Computed values

## gas-phase dissociation MoOCl(NMe2)⁻ → MoO(NMe2)⁻ + Cl
ωB97M-V//ωB97X-D3(BJ) results
remark: not checked against measurements
0 K dissociation energy: 5.08 eV

## gas-phase dissociation Zr(MeCp)Me(OMe)⁻ → ZrMe(OMe) + MeCp⁻
ωB97M-V//ωB97X-D3(BJ) results
remark: not checked against measurements; a ground state's spin is unsure
0 K dissociation energy: 3.25 eV

## the gas-phase dissociation ClOF⁻ → ClO + F⁻
ωB97M-V//ωB97X-D3(BJ) results
remark: not checked against measurements
0 K dissociation energy: 1.18 eV

## the gas-phase dissociation InBrI⁺ → InI + Br⁺
ωB97M-V//ωB97X-D3(BJ) results
remark: not checked against measurements
0 K dissociation energy: 5.62 eV

## the gas-phase dissociation Ti(OMe)3⁻ → Ti(OMe)2⁻ + OCH3
ωB97M-V//ωB97X-D3(BJ) results
remark: not checked against measurements; more diffuse functions might bind the anion more
0 K dissociation energy: 4.02 eV

## gas-phase dissociation TiCp(NH2)3⁺ (rearranged) → Ti(NH2)3⁺ + Cp
ωB97M-V//ωB97X-D3(BJ) results
remark: not checked against measurements
0 K dissociation energy: 2.01 eV

## the gas-phase dissociation IrCp(CO)(NCMe)⁻ (in loosely held pieces) → IrCp(CO)⁻ + MeCN, NCMe: acetonitrile
ωB97M-V//ωB97X-D3(BJ) results
remark: not checked against measurements
0 K dissociation energy: 0.55 eV

## GaF2⁻ formation by gas-phase elimination of atomic Br from GaF2Br⁻
ωB97M-V//ωB97X-D3(BJ) results
remark: not checked against measurements
0 K dissociation energy: 2.43 eV

## F⁻ + InBr dissociation channel of isolated InFBr⁻
ωB97M-V//ωB97X-D3(BJ) results
remark: not checked against measurements
0 K dissociation energy: 2.69 eV

## Ru(CO)2⁻ formation by gas-phase elimination of atomic F from RuF(CO)2⁻
ωB97M-V//ωB97X-D3(BJ) results
remark: not checked against measurements; unsure, as CCSD(T) disagrees
0 K dissociation energy: 6.05 eV

## gas-phase dissociation Ga(OEt)⁺ → Ga⁺ + OEt
ωB97M-V//ωB97X-D3(BJ) results
remark: not checked against measurements; a structure keeps a stray imaginary mode
0 K dissociation energy: 1.11 eV

## loss of Cl⁺ from gas-phase NbFCl⁺ leaving neutral NbF
ωB97M-V//ωB97X-D3(BJ) results
remark: not checked against measurements
0 K dissociation energy: 10.11 eV

## gas-phase dissociation InMeBr2⁺ → InMeBr + Br⁺
ωB97M-V//ωB97X-D3(BJ) results
remark: not checked against measurements
0 K dissociation energy: 5.55 eV

## gas-phase dissociation HfCl2(OEt)⁺ → HfCl(OEt) + Cl⁺
ωB97M-V//ωB97X-D3(BJ) results
remark: not checked against measurements; the spin-orbit correction may lower a closed shell slightly too much
0 K dissociation energy: 10.98 eV

## gas-phase dissociation TaCl4(OiPr)⁻ → TaCl4⁻ + OiPr
ωB97M-V//ωB97X-D3(BJ) results
remark: not checked against measurements; a ground state's spin is unsure
0 K dissociation energy: 4.42 eV

## gas-phase dissociation AlMe2(CH2tBu)⁺ → AlMe(CH2tBu)⁺ + CH3
ωB97M-V//ωB97X-D3(BJ) results
remark: not checked against measurements
0 K dissociation energy: 1.03 eV

## gas-phase dissociation RhMeCl2⁺ → RhMeCl⁺ + Cl
ωB97M-V//ωB97X-D3(BJ) results
remark: not checked against measurements; a ground state's spin is unsure
0 K dissociation energy: 2.12 eV

## gas-phase dissociation 1,3-C4F6⁻ → CF2CFCCF2⁻ + F, parent molecule: hexafluoro-1,3-butadiene
ωB97M-V//ωB97X-D3(BJ) results
remark: not checked against measurements
0 K dissociation energy: 2.58 eV

## the gas-phase dissociation V(NH2)3⁺ → V(NH2)2 + NH2⁺
ωB97M-V//ωB97X-D3(BJ) results
remark: not checked against measurements
0 K dissociation energy: 7.47 eV

## gas-phase dissociation SnH3Et⁺ (in loosely held pieces) → SnH2Et + H⁺
ωB97M-V//ωB97X-D3(BJ) results
remark: not checked against measurements
0 K dissociation energy: 8.13 eV

## Ir(CO)⁻ formation by gas-phase elimination of atomic F from IrF(CO)⁻
ωB97M-V//ωB97X-D3(BJ) results
remark: not checked against measurements; unsure, as CCSD(T) disagrees; includes a large, rough spin-orbit shift
0 K dissociation energy: 6.30 eV

## the gas-phase dissociation Mg(allyl)2⁻ (rearranged) → Mg(allyl) + allyl⁻
ωB97M-V//ωB97X-D3(BJ) results
remark: not checked against measurements
0 K dissociation energy: 2.02 eV

## gas-phase dissociation Sn(OAc)2⁻ (rearranged) → Sn(OAc)⁻ (rearranged) + OAc
ωB97M-V//ωB97X-D3(BJ) results
remark: not checked against measurements
0 K dissociation energy: 4.17 eV

## gas-phase dissociation SiCl3(StBu)⁺ → SiCl2(StBu) + Cl⁺
ωB97M-V//ωB97X-D3(BJ) results
remark: not checked against measurements
0 K dissociation energy: 8.67 eV